DLPNO-CCSD(T)/CBS//B3LYP-D4 plus ωB97M-V/SMD solvation gives Si-Si oxidation in the SiH₂(OH)-SiH₂F silicon cluster model by H₂O₂(aq) (3 further explicit waters, etchant at 1 mol/L, multistep oxidation) (remark: this method missed its lab check; the change with temperature is unreliable) a log10 of the Eyring rate constant per bond (s⁻¹) at 80 °C and 1 M etchant of 0.6.